We ran hybrid DFT (HSE06) on Pb2YTaO6 [C2/m] and found that its theoretical least direct gap is 3.24 eV, its theoretical band gap with spin-orbit coupling is 2.76 eV and its theoretical least direct gap with spin-orbit coupling is 2.94 eV. We ran DFT (r2SCAN) on CuIn3P2S2 [P-4m2] and found that its field gradient Vzz (Cu) is 0.90 ×10²¹ V/m², its field gradient's asymmetry (Cu) is 0.00, its quadrupole coupling size (Cu) is 4.80 MHz, its highest NQR line (Cu) is 2.40 MHz, its field gradient Vzz (P) is 0.83 ×10²¹ V/m² and its field gradient's asymmetry (P) is 0.33. We ran DFT (r2SCAN) on Ti2PSe [R3m] and found that its states at the Fermi level is 0.65 per eV per atom. We ran DFT (r2SCAN) on YSc3Pd2 [Pmc21] and found that its volume is 22 Å³/atom. We ran r2SCAN+rVV10 on C8H12N6NiO6 [P21/c] and found that its energy above hull is 175 meV/atom, its cohesive energy is 4.72 eV/atom and its density is 1.80 g/cm³. We ran DFT (r2SCAN) on ScZrIn [P63/mmc] and found that its colour CIELAB (L*) is 73, its colour CIELAB (a*) is 0.00, its colour CIELAB (b*) is 1 and its colour CIELAB (C*) is 1. When MgCrAs2O7 [P21/c] is calculated with r2SCAN+U, the nearest neighbours (As–O) is 1.65 Å, the nearest neighbours (Cr–O) is 2.00 Å and the nearest neighbours (Mg–O) is 2.04 Å. We ran DFT (r2SCAN) on CeMnAl2 [Cmcm] and found that its absorption of a small sphere in water (400 to 700 nm) is 12 μm²/μm³ and its absorption of a small sphere in water (700 to 1350 nm) is 4.0 μm²/μm³. We ran hybrid DFT (HSE06) on Rh2Cm5O12 [C2/m] and found that its theoretical band gap is 0.2 eV. We ran r2SCAN+rVV10 on C14H12CuN4O4 [P21/c] and found that its elastic constant (C11) is 63.2 GPa, its elastic constant (C12) is 5.3 GPa, its elastic constant (C13) is 38.5 GPa, its elastic constant (C22) is 18.6 GPa, its elastic constant (C23) is 8.5 GPa and its elastic constant (C33) is 36.0 GPa. When HfCu2Ga3 [Cmmm] is calculated with DFT (r2SCAN), the states at the Fermi level is 0.31 per eV per atom. When La2Ag2Zn3 [C2/m] is calculated with DFT (r2SCAN), the volume is 22 Å³/atom. When CuMg3Sn2S8 [Imm2] is calculated with DFT (r2SCAN), the states at Fermi level with spin-orbit coupling is 0.36 per eV per atom. We ran r2SCAN+rVV10 on Sr3HgBr8 [R-3m] and found that its electron density of states mass is 0.45 m_e, its effective density of conduction states at 300 K is 7.5e+18 per cm³, its distance to the next conduction band is 3.04 eV, its hole mass is 2.3 m_e, its hole density of states mass is 10 m_e and its effective density of valence states at 300 K is 7.9e+20 per cm³. When Ti4NbTe8 [C2/m] is calculated with r2SCAN+rVV10, the mean Bader basin volume (Ti) is 11.4 Å³, the mean Bader basin volume (Nb) is 16.6 Å³ and the mean Bader basin volume (Te) is 34.6 Å³. We ran DFT (r2SCAN) on La5Ir2Ge5 [C2/m] and found that its interband ε2 (0.5 eV) is 59, its interband ε2 (0.75 eV) is 43, its interband ε2 (1 eV) is 40, its interband ε2 (1.25 eV) is 26, its interband ε2 (1.5 eV) is 17 and its interband ε2 (2 eV) is 14. We ran r2SCAN+rVV10 on dibismuth tritelluride [R-3c] and found that its electron density of states mass is 0.87 m_e, its effective density of conduction states at 300 K is 2e+19 per cm³, its distance to the next conduction band is 0.25 eV, its hole mass is 0.75 m_e, its hole density of states mass is 1.2 m_e and its effective density of valence states at 300 K is 3.3e+19 per cm³. When Bi2Te3 (R-3m) is measured, the hole mass is 0.21 m_e (300 K). When PaPuCl5 [P21/m] is calculated with r2SCAN+rVV10, the theoretical band gap is 0.3 eV. We ran DFT (r2SCAN) on Fe5Sn [C2/m] and found that its nearest neighbours (Fe–Fe) is 2.44 Å and its nearest neighbours (Fe–Sn) is 2.60 Å. When Rb2BrCl [R-3m] is calculated with r2SCAN+rVV10, the mean electron effective mass is 0.41 m_e. We ran DFT (r2SCAN) on SrFeGe3 [I4mm] and found that its states at the Fermi level is 0.34 per eV per atom. When PrB2O4Cl [P-1] is calculated with DFT (r2SCAN), the mean Bader basin volume (Pr) is 17.1 Å³, the mean Bader basin volume (B) is 1.5 Å³, the mean Bader basin volume (O) is 14.1 Å³ and the mean Bader basin volume (Cl) is 28.9 Å³. When LiCrP2S7 [C2] is calculated with r2SCAN+rVV10, the distance to the next valence band of its spin is 0.06 eV. We ran DFT (r2SCAN) on Pd8AgBi2 [C2/m] and found that its volume is 17 Å³/atom.